Computed values

Within LAK on r2SCAN geometries, an O atom (of a hydroxyl; neighbours Zn at 1.99 Å (which has 4 O), Zn at 2.00 Å (4 O), In at 2.32 Å (4 O); H at 0.972 Å; 0.97 Å from the defect) at interstitial H (charge -1; as a hydroxyl; nearest metals Zn at 2.3 Å, Zn at 2.5 Å, Zn at 2.6 Å, In at 2.7 Å and Ga at 3.3 Å) in glassy InGaZnO<sub>4</sub> (remark: such values missed their lab check; a learned potential made the glass; it may ionize in a larger cell; metals trap two of the electrons, and in HSE06 such forms are almost never as stable as charge +1) is found to have a quadrupole coupling C_Q of ¹⁷O of -6.61 MHz and a field-gradient asymmetry η of 0.47.